First-principles data

compound; space group; case; theory; result
Ga3BN2As2; Cm; neutral antisite nitrogen on the boron sublattice (N_B), supercell of 32 atoms; PBEsol; N(E) within ~0.4 eV of EF 0.127 states/eV per atom
strontium platinum aluminum silicide (Sr2Pt4AlSi3); P-4m2; neutral platinum vacancy (V_Pt) (site 1 of 3), supercell of 30 atoms; HSE06; N(E) within ~0.4 eV of EF 0.410 states/eV per atom
ordered Rh3Mg2In0.5Ga0.5; I4/mmm; -; r2SCAN; "N(E) within ~0.4 eV of EF 0.411 states/eV per atom; enthalpy of mixing ΔH_mix from the P4/mmm end members Rh3Mg2In and Rh3Mg2Ga 17.54 meV atom⁻¹"
Pd5CuGa6 intermetallic; C2/m; -; HSE06; N(E) within ~0.4 eV of EF 0.250 states/eV per atom